crystal, space group, system, functional, remark, result
Na2Nb2Se3Te, Cm, -, HSE06, -, theoretical E_gap 0.91 eV
ScTe4, -, "(100) film, approximately 13 Å thick", SCAN+rVV10, -, electron affinity χ 4.94 eV
(101) MnAu4Ag surface, P4/mmm, 12.5 Å thick film, r2SCAN+rVV10, not the ground state; doubtful, degree of spin polarisation around EF -8.88 %
(110) disodium peroxide surface, Cmce, 10.7 Å thick film, PBEsol+D3, -, electron affinity χ 0.70 eV
TaPtCuZn, F-43m, "Mn_Pt, 1/8 substitution", HSE06, -, density of electronic states g(E) within roughly 0.4 eV on either side of the Fermi level 0.371 states/eV per atom
ordered Zr0.5Ti0.5O2, -, "(110) film, film thickness ca. 7 Å, Miller indices {100} in the underlying tetragonal lattice, S substitution at the outermost O positions", PBEsol, -, theoretical minimum direct energy gap 0.936 eV
D022 TiAl3, I4/mmm, "Mo substituting for Ti, 1 in 9", PBEsol, -, substitutional energy 0.23 eV
TiNi9Sb2, P4/mmm, "neutral Va_Ni (site 2 of 4), 48-atom simulation cell", PBEsol, -, density of electronic states g(E) within roughly 0.4 eV on either side of the Fermi level 0.637 states/eV per atom
ZrSn3S7Te, P3m1, "neutral Te_Sn (site 3 of 3), relative to the pure elements, supercell of 36 atoms", rVV10, -, formation enthalpy 1.42 eV
HfRuNiSi2, I-4m2, "neutral Ni_Hf, 25-atom simulation cell", HSE06, -, density of electronic states g(E) within roughly 0.4 eV on either side of the Fermi level 0.312 states/eV per atom
Zr4AuGa, P4/mcc, -, PET-OMat-S (machine-learned potential), -, ΔEf -0.41 eV/atom
Ag2MoTe4, P-42m, -, rev-vdW-DF2, -, theoretical E_gap 0.00 eV